Computed values

Formula; Symmetry; System; Theory; Calculated E_g [eV]
LiIn₅S₄Se₄; P-42m, #111; +1% uniaxial strain parallel to [110]; GW (G0W0@HSE06); 2.47